First-principles data

r²SCAN predicts that BaNbB<sub>4</sub> (P6/mmm) has a C<sub>33</sub> of 313.5 GPa, a C<sub>44</sub> of 127.5 GPa, an isotropic Poisson ratio (VRH) of 0.153, a longitudinal wave velocity of the polycrystalline aggregate of 7.621 km/s, a transverse sound velocity v<sub>t</sub> of the polycrystalline aggregate of 4.878 km/s and a θ<sub>D</sub> from the mean sound velocity of 698.5 K.

MACE-MPA-0 (machine-learned potential) predicts that MgCu<sub>5</sub> (P-62m) (remark: without LO-TO splitting) has a top zone-centre optical mode of 284 1/cm.

HSE gives RaMnWO<sub>6</sub> (P312) (at 6 gigapascals) a largest local magnetic moment (spin contribution) of 2.931 Bohr magnetons.

DFT-LDA gives Kr (P63/mmc) an atomic volume of 37.5 Å3/atom.